DFT results

r2SCAN predicts that TiNiRhPd [Pmmm] has a partial DOS of Ti 3d states at E_F per eV and Ti atom of 0.23, a partial DOS of Ni 3d states at E_F per eV and Ni atom of 0.74, a partial DOS of Rh 4d states at E_F per eV and Rh atom of 0.48 and a partial DOS of Pd 4d states at E_F per eV and Pd atom of 0.27.